Calculations on triclinic Ti$_2$NbO$_5$ (space group P-1, no. 2) with r²SCAN+U yield a formation energy from the elements of -3.1 eV/atom.
With r2SCAN, we obtain for orthorhombic Pd$_6$Sn$_2$Ge (space group Pnma, no. 62) a formation energy from the elements of -0.5 eV/atom.
Calculations on monoclinic Ti$_2$MoAs$_5$ (space group Cm, no. 8) with r²SCAN+rVV10 yield a formation energy from the elements of -0.6 eV/atom.
Calculations on orthorhombic VWN$_3$ (space group Pca2$_1$, no. 29) with r²SCAN+rVV10 yield a formation energy from the elements of -0.8 eV/atom.
Calculations on Li15Mn4O(PO4)3P4 (space group P-42m) with HSE06 yield a formation energy from the elements of -1.8 eV/atom.
Calculations on orthorhombic CdGeN$_2$ (space group Pna2$_1$, no. 33) with HSE06 yield a formation energy from the elements of 0.0 eV/atom.
Calculations on monoclinic CuWF$_8$ (space group P2$_1$, no. 4) with r²SCAN+rVV10 yield a formation energy from the elements of -2.5 eV/atom.
Calculations on Ga3MoO6 (space group P-3m1) with r²SCAN+rVV10 yield a formation energy from the elements of -2.0 eV/atom.
With r2SCAN, we obtain for monoclinic BaCu$_4$N$_2$ (space group C2/m, no. 12) a formation energy from the elements of -0.2 eV/atom.
Calculations on Ag3NiNbO5 (space group P-1) with r²SCAN+U yield a formation energy from the elements of -1.4 eV/atom.
Calculations on tetragonal Ho$_2$CuO$_4$ (space group I4/mmm, no. 139) with r2SCAN yield a formation energy from the elements of -3.0 eV/atom.
Calculations on orthorhombic ZrSiSe$_4$ (space group Cmcm, no. 63) with r²SCAN+rVV10 yield a formation energy from the elements of -0.9 eV/atom.
With r²SCAN+U, we obtain for monoclinic LiCrB$_2$O$_5$(OH) (space group C2, no. 5) a formation energy from the elements of -2.2 eV/atom.
Calculations on Sc4Si3 (space group C2/c) with r2SCAN yield a formation energy from the elements of -0.8 eV/atom.
Calculations on trigonal Mn$_2$ReO$_6$ (space group P-31m, no. 162) with r2SCAN yield a formation energy from the elements of -1.9 eV/atom.
With r²SCAN+rVV10, we obtain for monoclinic Fe$_3$Ni$_3$Sb$_4$ (space group C2/m, no. 12) a formation energy from the elements of -0.1 eV/atom.
With r2SCAN, we obtain for GaGe2As (space group R3m) a formation energy from the elements of -0.2 eV/atom.
With r2SCAN, we obtain for Cu3MoO3 (space group P21/m) a formation energy from the elements of -1.1 eV/atom.
With r2SCAN, we obtain for tetragonal V$_3$CrFe$_2$ (space group P4/mmm, no. 123) a formation energy from the elements of -0.1 eV/atom.
With r²SCAN+rVV10, we obtain for monoclinic Mn$_3$RuGaSb$_5$ (space group C2/m, no. 12) a formation energy from the elements of -0.2 eV/atom.
Calculations on hexagonal NbCo$_2$As$_3$ (space group P-6m2, no. 187) (no spin) with r²SCAN+rVV10 yield a formation energy from the elements of -0.4 eV/atom.
With r²SCAN+U, we obtain for orthorhombic FeIn$_2$AlO$_6$ (space group Pmmn, no. 59) a formation energy from the elements of -2.2 eV/atom.
With r²SCANh, we obtain for tetragonal MgH$_2$ a formation energy from the elements of -0.3 eV/atom. In the lab, it shows a formation enthalpy of -75.3 kJ/mol (298.15 K).
With r2SCAN, we obtain for cubic PaFe$_2$Al (space group Fm-3m, no. 225) a formation energy from the elements of 0.0 eV/atom.